Formula; Space group; Case; Theory; Ionization energy [eV]
GeP; R-3m; sheet, 1 layer; HISS; 6.53